Calculated properties

| Compound | Case | Method | Remark | Result |
|---|---|---|---|---|
| bare cubic TaN(100), distorted | surface Ta atom (bonded to 5 N, and to O of the adsorbate; 0.5 Å below the adsorbate-free surface's top heavy atom; one of 4 alike) beside intact adsorbed Ti(OiPr)4, coverage 0.65 per nm² | PBEsol ΔSCF on r2SCAN+rVV10 geometries | its lab check passed, but had no case like this; the thin slab distorts; the surface is metastable, as it has a lower form; the slab is probably too thin, so it may be 0.4 eV off; its calibration, in a metal, may not carry over | Ta 4f7/2 core-level binding energy relative to E_F (calibrated against one experimental peak) 23.79 eV |
| adsorbate-free Ta(110) | surface Ta atom (bonded to 10 Ta, and to N and 2 F of the adsorbate; 0.2 Å above the adsorbate-free surface's top heavy atom) beside reacted NF3 (split into N (on Ta) and 3 × F (on Ta)), adsorbed at an areal density of 0.81/nm² | PBEsol ΔSCF on r2SCAN+rVV10 geometries | its lab check passed, but had no case like this; other products may be lower | Ta 4f7/2 core-level binding energy relative to E_F (calibrated against one experimental peak) 22.67 eV; ΔE_B(Ta 4f7/2) relative to the substrate line 1.10 eV |